Relaxed structures from a DFT study of interstitial O at the coincidence interface of Si-terminated CoSi2(111) with N-terminated wurtzite AlN(000-1)

They can include metastable forms and reference structures, such as a clean host or a free molecule. Learned potentials proposed many of the starting structures, and made any amorphous part.

A periodic cell (Al52Co36N52OSi72), relaxed in r2SCAN with the first 53 atoms held:
213
Lattice="11.2757 0 0 -5.6379 9.765 0 -1.1469 0.1713 22.6088" pbc="T T T"
Co 1.336 0.037 0.411
Co 5.09 0.062 0.425
Co 3.143 3.246 0.444
Co -0.554 3.274 0.433
Co -2.417 6.636 0.377
Co 5.113 6.554 0.401
Co 3.284 9.759 0.373
Co 6.971 3.286 0.582
Si -0.534 5.492 1.172
Si 3.195 5.456 1.185
Si 1.358 8.713 1.197
Si 5.07 2.213 1.343
Si 8.859 2.172 1.307
Si 6.989 5.485 1.274
Si 5.119 8.709 1.316
Si -2.42 8.757 1.317
Si 1.305 2.182 1.351
N 0.176 6.709 19.482
N 4.488 2.232 19.63
N 7.559 2.936 19.614
N -0.649 3.712 19.625
N 2.351 4.533 19.625
N 5.415 5.24 19.62
N -2.798 5.924 19.609
N 3.19 7.514 19.621
N -2.012 8.928 19.637
N 0.988 9.7 19.614
N 9.715 0.719 19.677
N 1.488 1.466 19.693
N -5.023 8.213 19.681
Al 6.229 1.706 20.177
Al 4.09 4 20.186
Al 7.144 4.7 20.184
Al -1.04 5.482 20.207
Al 1.856 6.281 20.202
Al -0.272 8.388 20.196
Al 3.259 0.918 20.273
Al -1.973 2.517 20.271
Al 1.117 3.248 20.291
Al 4.889 6.96 20.266
Al -3.301 7.631 20.295
Al 2.716 9.279 20.291
Al 0.179 0.21 20.4
Si 0.177 4.501 22.486
Si -5.459 7.832 22.547
Si 2.111 7.807 22.468
Si -1.71 7.852 22.473
Si -1.66 1.294 22.553
Si 2.057 1.276 22.568
Si 5.848 1.311 22.583
Si 3.943 4.515 22.59
Si -3.594 4.557 22.588
Co 0.189 6.721 22.59
Si 8.874 0.024 2.747
Si -2.414 6.575 2.743
Si 1.354 6.559 2.712
Si 1.343 0.036 2.788
Si 5.093 0.044 2.772
Si -0.527 3.268 2.773
Si 3.206 3.26 2.8
Si 6.976 3.273 2.846
Si 5.102 6.566 2.754
Co -0.5 5.477 3.434
Co 3.205 5.471 3.441
Co 6.975 5.488 3.513
Co 1.345 8.713 3.473
Co 1.331 2.175 3.635
Co 5.086 2.176 3.626
Co 8.882 2.164 3.567
Co -2.416 8.73 3.574
Co 5.099 8.736 3.594
Si -2.395 4.385 4.168
Si 1.353 4.374 4.303
Si 5.086 4.395 4.27
Si -0.529 7.641 4.286
Si 3.212 7.63 4.31
Si -4.3 7.654 4.334
Si -0.537 1.109 4.433
Si 7.002 1.093 4.363
Si 3.203 1.098 4.456
Si -0.473 5.494 5.731
Si 3.205 5.481 5.729
Si 8.895 2.162 5.825
Si 6.965 5.529 5.759
Si 1.356 8.709 5.795
Si 1.343 2.129 5.92
Si 5.11 2.149 5.871
Si -2.417 8.722 5.852
Si 5.082 8.785 5.899
Co -2.4 4.422 6.402
Co 1.4 4.4 6.637
Co 5.089 4.425 6.583
Co -0.503 7.63 6.598
Co 3.179 7.614 6.608
Co -4.307 7.71 6.677
Co 7.073 1.101 6.784
Co 3.183 1.03 6.893
Co -0.572 1.132 6.955
Si 7.04 3.34 7.059
Si -0.553 3.395 7.114
Si -2.409 6.537 7.137
Si 5.073 6.587 7.141
Si 3.254 3.241 7.226
Si -0.488 9.779 7.272
Si 1.292 6.518 7.463
Si 3.216 9.625 7.56
Si -4.335 9.758 7.755
Si 5.244 3.706 8.694
Si -2.416 4.165 8.708
Si 1.51 3.88 8.801
Si 3.192 7.301 8.862
Si -0.683 7.356 8.889
Si -4.544 7.457 8.939
Si 6.954 0.546 9
Si -0.779 0.758 9.216
Co 7.156 2.759 9.218
Co 3.506 2.377 9.33
Co -0.542 3.075 9.287
Co 5.078 5.871 9.251
Co -2.628 6.282 9.343
Co -1.017 9.622 9.428
O 2.178 4.865 10.031
Co 1.247 6.557 10.044
Co 2.942 9.167 10.144
Si 6.992 4.885 10.186
Si 5.501 1.798 10.348
Si 8.941 2.136 10.345
Si -0.793 5.264 10.271
Co -4.828 9.493 10.293
Si 1.133 2.216 10.426
Si 3.758 4.348 10.378
Si 4.899 7.708 10.514
Si -2.907 8.123 10.499
Si 0.523 8.545 10.547
Si 2.925 0.703 10.61
N 6.04 1.766 12.13
N 9.165 2.386 12.127
N 1.062 3.017 12.13
N 3.977 4.088 12.146
N 7.051 4.782 12.052
N -1.067 5.373 12.107
N 1.87 6.254 12.226
N 4.934 7.124 12.223
N 2.753 9.27 12.242
N 0.218 0.178 12.322
N -3.129 7.756 12.273
N -0.121 8.515 12.257
N 3.187 0.93 12.384
Al 7.434 2.994 12.65
Al -0.7 3.59 12.649
Al 2.211 4.496 12.712
Al 5.324 5.328 12.689
Al -2.814 5.94 12.655
Al 9.742 0.64 12.752
Al 4.381 2.305 12.822
Al 0.2 6.701 12.755
Al 3.124 7.52 12.758
Al -4.942 8.262 12.826
Al 1.09 9.833 12.83
Al -1.857 8.996 12.888
Al 1.453 1.371 12.951
N 7.512 2.976 14.576
N -0.697 3.674 14.573
N 2.299 4.452 14.625
N 5.357 5.242 14.601
N -2.861 5.944 14.58
N 9.728 0.712 14.669
N 4.477 2.26 14.695
N 0.139 6.72 14.658
N 3.202 7.49 14.672
N -4.992 8.207 14.712
N -1.961 8.98 14.74
N 1.038 9.78 14.701
N 1.474 1.451 14.791
Al -2.012 2.455 15.21
Al 4.044 4.013 15.248
Al 7.097 4.726 15.2
Al -1.139 5.429 15.188
Al 1.9 6.224 15.197
Al 4.939 6.99 15.248
Al 0.166 0.191 15.304
Al 3.214 0.967 15.318
Al 6.223 1.756 15.264
Al 1.021 3.212 15.272
Al -3.268 7.693 15.262
Al -0.234 8.478 15.268
Al 2.784 9.245 15.255
N -1.995 2.463 17.122
N 4.07 3.993 17.145
N 7.113 4.714 17.11
N -1.129 5.435 17.08
N 1.919 6.228 17.093
N 4.943 6.982 17.149
N -0.259 8.476 17.137
N 0.171 0.202 17.196
N 3.21 0.957 17.197
N 6.233 1.73 17.154
N 1.045 3.22 17.163
N -3.29 7.697 17.155
N 2.773 9.245 17.151
Al 0.173 6.706 17.628
Al 4.494 2.232 17.739
Al 7.555 2.963 17.718
Al -0.688 3.708 17.728
Al 2.331 4.498 17.728
Al 5.388 5.239 17.723
Al -2.838 5.948 17.714
Al 3.201 7.49 17.717
Al -1.997 8.953 17.742
Al 1.031 9.723 17.723
Al 9.716 0.714 17.77
Al 1.468 1.46 17.782
Al -5.024 8.218 17.774
